Calculated properties

Task: estimate the DFT (r2SCAN) result for VWMoPd (space group #99) (P4mm ordered phase, 29% dissimilar pairs).
Answer: density of states within about 0.4 eV of the Fermi level 0.660 states/eV per atom and energy relative to the I4mm order -20.52 meV/atom

Task: estimate the PET-MAD-S 1.6 (machine-learned potential) result for kesterite CZSiS (space group #82) (in the unit cell of Cu2ZnGeS4).
Answer: shear modulus (Hill average) 33.50 GPa, Young's modulus (Hill average) 86.34 GPa, elastic constant C11 94.77 GPa, elastic constant C12 53.23 GPa, elastic constant C13 54.93 GPa and elastic constant C33 97.49 GPa